First-principles data

Within DFT (PBEsol), randomly placed interstitial H atoms in W in Im-3m (3.0 per 100 lattice sites) is found to have a root mean square deviation (RMSD) of atomic positions from the lattice sites of 0.03 Å, a largest principal strain against the perfect crystal at equal volume (in any cell, uncertain by up to 2 points) of 0.1 % and an average CN (interstitial–W) of 4.
C atoms dispersed at random in the lattice interstices of elemental rhodium in Fm3̄m (concentration of 5.8 per 100 host sites) was studied in DFT (PBEsol), where its root mean square deviation (RMSD) of atomic positions from the lattice sites equals 0.07 Å, its largest principal strain against the perfect crystal at equal volume (in any cell, uncertain by up to 2 points) equals 0.1 % and its average CN (interstitial–Rh) equals 6.
Within DFT (PBEsol), randomly placed Si atoms on Ni sites in NiSi in Pnma (12.0 per 100 lattice sites, or 24% of the Ni sites) (remark: many defects may have changed form on relaxing; a cell changed shape, which a film might not allow) is found to have a root mean square deviation (RMSD) of atomic positions from the lattice sites of 0.40 Å and a largest principal strain against the perfect crystal at equal volume (in any cell, uncertain by up to 2 points) of 11.8 %.
Al lattice sites left vacant at random in Mo₃Al in Pm3̄n (Al-site fraction 48%, overall site fraction 12.0/100) was studied in DFT (PBEsol), where its root mean square deviation (RMSD) of atomic positions from the lattice sites equals 0.11 Å and its largest principal strain against the perfect crystal at equal volume (in any cell, uncertain by up to 2 points) equals 1.2 %.
Within DFT (PBEsol), Lu lattice sites left vacant at random in lutetium monosilicide in Cmcm (Lu-site fraction 12%, overall site fraction 6.2/100) is found to have a root mean square deviation (RMSD) of atomic positions from the lattice sites of 0.05 Å and a largest principal strain against the perfect crystal at equal volume (in any cell, uncertain by up to 2 points) of 0.4 %.
Within DFT (PBEsol), O randomly substituted for N in tantalum(III) nitride in P6̄m2 (N-site fraction 24%, overall site fraction 11.8/100) is found to have a root mean square deviation (RMSD) of atomic positions from the lattice sites of 0.03 Å and a largest principal strain against the perfect crystal at equal volume (in any cell, uncertain by up to 2 points) of 1.0 %.
Within DFT (PBEsol), Si randomly substituted for Ti in titanium(IV) carbide in Fm3̄m (Ti-site fraction 12%, overall site fraction 5.8/100) is found to have a root mean square deviation (RMSD) of atomic positions from the lattice sites of 0.04 Å and a largest principal strain against the perfect crystal at equal volume (in any cell, uncertain by up to 2 points) of 0.1 %.
Within DFT (PBEsol), Al randomly substituted for Cu in copper dialuminide in I4/mcm (Cu-site fraction 9%, overall site fraction 2.9/100) is found to have a root mean square deviation (RMSD) of atomic positions from the lattice sites of 0.06 Å and a largest principal strain against the perfect crystal at equal volume (in any cell, uncertain by up to 2 points) of 0.6 %.
Within DFT (PBEsol), H randomly substituted for N in zirconium(III) nitride in Fm3̄m (N-site fraction 24%, overall site fraction 12.0/100) is found to have a root mean square deviation (RMSD) of atomic positions from the lattice sites of 0.04 Å and a largest principal strain against the perfect crystal at equal volume (in any cell, uncertain by up to 2 points) of 0.2 %.
Within DFT (PBEsol), H atoms dispersed at random in the lattice interstices of iridium in Fm3̄m (concentration of 12.0 per 100 host sites) is found to have a root mean square deviation (RMSD) of atomic positions from the lattice sites of 0.04 Å, a largest principal strain against the perfect crystal at equal volume (in any cell, uncertain by up to 2 points) of 0.1 % and an average CN (interstitial–Ir) of 6.
Within DFT (PBEsol), Al lattice sites left vacant at random in Pt₂Al₃ in P3̄m1 (Al-site fraction 10%, overall site fraction 6.0/100) is found to have a root mean square deviation (RMSD) of atomic positions from the lattice sites of 0.10 Å and a largest principal strain against the perfect crystal at equal volume (in any cell, uncertain by up to 2 points) of 1.1 %.
Within DFT (PBEsol), Si lattice sites left vacant at random in vanadium disilicide in P6₂22 (Si-site fraction 18%, overall site fraction 12.2/100) (remark: the lattice partly rebuilt itself on relaxing; a cell changed shape, which a film might not allow) is found to have a root mean square deviation (RMSD) of atomic positions from the lattice sites of 0.37 Å and a largest principal strain against the perfect crystal at equal volume (in any cell, uncertain by up to 2 points) of 5.8 %.
Within DFT (PBEsol), randomly placed Ta atoms on Hf sites in HfN in Fm-3m (2.9 per 100 lattice sites, or 6% of the Hf sites) is found to have a root mean square deviation (RMSD) of atomic positions from the lattice sites of 0.02 Å and a largest principal strain against the perfect crystal at equal volume (in any cell, uncertain by up to 2 points) of 0.3 %.
Si lattice sites left vacant at random in dinickel silicide in Pnma (Si-site fraction 19%, overall site fraction 6.2/100) was studied in DFT (PBEsol), where its root mean square deviation (RMSD) of atomic positions from the lattice sites equals 0.10 Å and its largest principal strain against the perfect crystal at equal volume (in any cell, uncertain by up to 2 points) equals 0.9 %.
Randomly placed Ca vacancies in CaSi2 in R-3m (6.1 per 100 lattice sites, or 18% of the Ca sites) was studied in DFT (PBEsol), where its root mean square deviation (RMSD) of atomic positions from the lattice sites equals 0.09 Å and its largest principal strain against the perfect crystal at equal volume (in any cell, uncertain by up to 2 points) equals 1.2 %.
P randomly substituted for Si in tungsten silicide in I4/mmm (Si-site fraction 18%, overall site fraction 12.2/100) was studied in DFT (PBEsol), where its root mean square deviation (RMSD) of atomic positions from the lattice sites equals 0.03 Å and its largest principal strain against the perfect crystal at equal volume (in any cell, uncertain by up to 2 points) equals 0.4 %.